First-principles data

With MACE-MPA-0 (machine-learned potential), we obtain for the hafnium niobium selenide HfNb3Se6 (R-3, No. 148) an enthalpy of formation of -0.8 eV atom⁻¹.

With LDA, we obtain for dicobalt silicide (Co2Si) (Fm-3m, No. 225) (remark: doubtful) a magnetization M of 0.0 μ_B/atom.